r2SCAN with HSE06 band edges predicts that CoTi deposited on Al2O3 (remark: a learned potential made the glass; doubtful) has a p-SBH of 4.54 eV.
r2SCAN+rVV10 predicts that the Fm-3m Co(100)/Fm-3m ScS(100) interface has a work of separation of 1.95 J m-2, a minimum atom–atom distance between film and substrate of 2.21 Å and a CPD of 1.73 eV.
HSE06+SOC gives Ge/Zn0.5Mg0.5S0.1875Se0.8125 grown on GaAs(110) a valence band offset Ev(Ge) − Ev(Zn0.5Mg0.5S0.1875Se0.8125) of 1.99 eV, a calculated energy gap of Ge of 0.711 eV and a calculated energy gap of Zn0.5Mg0.5S0.1875Se0.8125 of 2.99 eV.
r2SCAN+rVV10 with HSE06 band edges predicts that I4/mmm Ba2HfS4(101) covered by R-3m GeSb2Te4(0001) has a valence band offset Ev(GeSb2Te4) − Ev(Ba2HfS4) of 0.940 eV and a conduction band offset Ec(GeSb2Te4) − Ec(Ba2HfS4) of -0.455 eV.